First-principles data

| Crystal | Space group | System | Theory | n-type PF_max (averaged over directions, model fitted to full electron-phonon matrix elements) [μW/(cm K²)] |
|---|---|---|---|---|
| RbInO2 | P6_3/mmc, No. 194 | carriers: electrons | a model fitted to full electron-phonon transport (PBEsol, on bands fitted to HSE06's) | 2.9 |
| 2H-lead(II) iodide | - | carriers: electrons | a model fitted to full electron-phonon transport (PBEsol, on bands fitted to HSE06's, with spin-orbit coupling) | 3.5 |
| CaCu2S2 | P-3m1 | - | a model fitted to full electron-phonon transport (PBEsol, on bands fitted to HSE06's) | 4.1 |
| NaNbS2 | P6_3/mmc, No. 194 | carriers: electrons | a model fitted to full electron-phonon transport (PBEsol, on bands fitted to HSE06's) | 38 |